We ran r²SCAN on Li solute atom at an Ru lattice site, coherent TB on (10-11), in Ru [P6_3/mmc] (remark: not checked against measurements) and found that its ΔE_seg (smaller-volume site in the fault plane, negative = segregation favored) is -0.407 eV.
When the vacancy–Al complex (VN–AlSi) in beta-Si3N4 [P6_3/m] (global-minimum configuration found for each charge state) is calculated with r²SCAN (remark: not checked against measurements), the (−/0) charge transition level above the VBM is 2.91 eV, the pressure coefficient of the (0/-1) charge transition level with respect to the valence band edge is 13 meV/GPa and the pressure coefficient of the depth of the (0/-1) charge transition level below the conduction band edge is 2 meV/GPa.